Computed values

[HSE06 ΔSCF on r2SCAN+rVV10 geometries] bare (001) surface of monoclinic HfO₂, F atom (bonded to Mo, and to Hf of the surface; one of 2 alike) of intact adsorbed MoF6, adsorption density 0.95 nm⁻² (remark: not checked against measurements; the surface is metastable, as it has a lower form; partly dissociated, with a bond stretched by over 18%; at best metastable, as a reacted form is lower; a bond of the surface opens): F 1s XPS chemical shift referenced to the F atom bonded to Mo in the free MoF₆ molecule = -2.23 eV